With r2SCAN with semicore states, we obtain for an O atom (bonded to 2 Ga and 1 Zn at 1.81 to 1.96 Å) (the higher in coupling of 2 such) in underdense amorphous InGaZnO4 of density 4.75 g/cm³ (sample 5, generated by quenching, no defect introduced) (remark: such values missed their lab check; a learned potential made the glass) a ¹⁷O quadrupole coupling constant (C_Q) of 5.06 MHz.